DFT results

CZGeSe (Cu2ZnGeSe4) [Aem2]
functional: PBEsol
formation energy: -0.34 eV per atom